Computed values

| crystal | space group | case | method | remark | result |
|---|---|---|---|---|---|
| TaP | I41md | free-standing 1.7 nm diameter [100] nanowire, 48 atoms per repeat, as Ta24P24 | r²SCAN | magnetic here, unlike the bulk, perhaps spuriously | electronic density of states at the Fermi energy, N(E_F) 0.348 states/(eV atom) |
| CuAl₂ | I4/mcm | random distribution of interstitial fluorine, defect-to-lattice-site ratio 6.2:100 | r2SCAN on PBEsol geometries | - | electronic density of states at the Fermi energy, N(E_F) 0.30 states/(eV atom) |
| MoP | P6̄m2 | free-standing (112̄0) slab, 1.13 nm thick,, slab of 7 atomic layers, ordered F adlayer (5.6 atoms/nm²) on the top surface | PBEsol + non-self-consistent spin-orbit coupling on rescaled r2SCAN geometries | functionals differ widely on its moments | density of states at the Fermi energy per conductor atom 0.676 states/(eV atom) |
| IrAl | Pm3̄m | random substitution of iridium by tungsten, concentration 6% on the iridium sublattice, 2.8 per 100 sites overall | r2SCAN on PBEsol geometries | - | electronic density of states at the Fermi energy, N(E_F) 0.15 states/(eV atom) |